Calculated properties

We ran r2SCAN ΔSCF on r2SCAN+rVV10 geometries on a surface Mg atom (bonded to 5 O, and to N of the adsorbate; 0.1 Å above the adsorbate-free surface's top heavy atom; one of 3 alike) beside intact adsorbed Hf(NEtMe)4 on bare MgO(100) (coverage 0.71 per nm²) (remark: its lab check passed, but had no case like this) and found that its XPS chemical shift of Mg 2p3/2 from the substrate component is 0.46 eV, its Mg 2p3/2 initial-state shift vs. the substrate line is 0.44 eV and its final-state contribution to the Mg 2p3/2 core-level shift relative to the substrate peak is 0.02 eV.